First-principles data

| Compound | Symmetry | Functional | ε′(633 nm) | Imaginary dielectric function ε_2(633 nm) |
|---|---|---|---|---|
| Y2Mo2Si2C | #12 | r2SCAN meta-GGA | 6.3 | 21 |
| Sc5IrPt2 | #55 | r2SCAN meta-GGA | -0.62 | 17 |
| NbNi2Se3 | #11 | r²SCAN+rVV10 | 9.9 | 12 |
| LaMgCu10 | #47 | r2SCAN meta-GGA | -11 | 13 |
| La6As2PSe3 | #12 | r²SCAN+rVV10 | 5.2 | 1.1 |
| Hf4Al3C6 | #194 | r2SCAN meta-GGA | 6.7 | 4.6 |
| SrZn4Si2 | #65 | r2SCAN meta-GGA | 8.7 | 29 |
| Mg8NiGa2 | C2/m | r2SCAN meta-GGA | -18 | 34 |